DFT results

With ωB97M-V//ωB97X-D3(BJ), we obtain for the product complex of the gas-phase protolysis Mo(N(CH3)2)4 + (CH3)2NNH2 → Mo(CH3N(CH3)NH)(N(CH3)2)3 + HN(CH3)2 (singlet) (remark: not checked against measurements) an enthalpy relative to the separated reactants at 298 K of -52.8 kJ mol⁻¹.

With PBE0-D3(BJ)//ωB97X-D3(BJ), we obtain for the product complex of the vapor-phase ligand redistribution Rh(CH2CHCH2)3 + GeH4 → RhH(CH2CHCH2)2 + GeH3CH2CHCH2 (singlet) (remark: not checked against measurements) an enthalpy relative to the separated reactants at 298 K of -12.0 kJ mol⁻¹.

With r²SCAN-D4//ωB97X-D3(BJ), we obtain for the reactant complex for gas-phase abstraction from Ga(C2H5)3 by atomic chlorine to give Ga(C2H4)(C2H5)2 and HCl (doublet) (remark: not checked against measurements) an enthalpy relative to the separated reactants at 298 K of -233.8 kJ mol⁻¹.

Calculations on an intermediate of the gas-phase ligand exchange MoO2F2 + Al(N(CH3)2)3 → MoO2(N(CH3)2)F + Al(N(CH3)2)2F (singlet, with both the old and the new bonds) with PW6B95-D3(BJ)//ωB97X-D3(BJ) (remark: not checked against measurements) yield an enthalpy relative to the separated reactants at 298 K of -177.8 kJ mol⁻¹.

With ωB97M-V//ωB97X-D3(BJ), we obtain for an intermediate of the gas-phase oxidative addition Ir(C2H4)(acac) + CH4 → IrH(C2H4)(acac)(CH3) (singlet, with both the old and the new bonds; acac: acetylacetonate) (remark: not checked against measurements) an enthalpy relative to the separated reactants at 298 K of -73.9 kJ mol⁻¹.

With ωB97M-V//ωB97X-D3(BJ), we obtain for the product complex of the gas-phase reaction Al(CH3CH(CH3)O)(CH3)2 + SiF(OSiH3)3 → Al(CH3CH(CH3)O)(CH3)F + Si(CH3)(OSiH3)3 (singlet; second reactant: a molecular model of a fluoride; surface modeled: silica) (remark: not checked against measurements) an enthalpy relative to the separated reactants at 298 K of -157.0 kJ mol⁻¹.

With ωB97M-V//ωB97X-D3(BJ), we obtain for the product complex of the gas-phase ligand exchange Co(acac)2 + Si2H6 → CoH(acac) + CH3C(O)CHC(CH3)OSiH2SiH3 (quartet; acac: acetylacetonate) (remark: not checked against measurements) an enthalpy relative to the separated reactants at 298 K of 67.7 kJ mol⁻¹.

With r²SCAN-D4//ωB97X-D3(BJ), we obtain for the AlH(CH3)2···H2O2 precursor complex on the gas-phase protolysis pathway to AlH(CH3)(OOH) + CH4 (singlet) (remark: not checked against measurements) an enthalpy relative to the separated reactants at 298 K of -80.9 kJ mol⁻¹.

Calculations on the reactant complex of the gas-phase insertion Ti(CH3)2Cp2 + SiH2 → Ti(SiH2CH3)(CH3)Cp2 (singlet) with PBE0-D3(BJ)//ωB97X-D3(BJ) (remark: not checked against measurements) yield an enthalpy relative to the separated reactants at 298 K of -72.8 kJ mol⁻¹.

With PBE0-D3(BJ)//ωB97X-D3(BJ), we obtain for the product complex of the vapor-phase ligand redistribution Rh(C2H5)2Cl + Zn(C2H5)2 → Rh(C2H5)3 + Zn(C2H5)Cl (singlet) (remark: not checked against measurements) an enthalpy relative to the separated reactants at 298 K of -142.2 kJ mol⁻¹.

With PW6B95-D3(BJ)//ωB97X-D3(BJ), we obtain for the product-side complex on the gas-phase silylation pathway from InF3 + SiHCl3 to In(SiCl3)F2 + HF (singlet) (remark: not checked against measurements) an enthalpy relative to the separated reactants at 298 K of -63.8 kJ mol⁻¹.

Calculations on the pre-reaction complex of the gas-phase ligand exchange ScHBr2 + SiH4 → ScH2Br + SiH3Br (singlet) with PW6B95-D3(BJ)//ωB97X-D3(BJ) (remark: not checked against measurements) yield an enthalpy relative to the separated reactants at 298 K of -40.5 kJ mol⁻¹.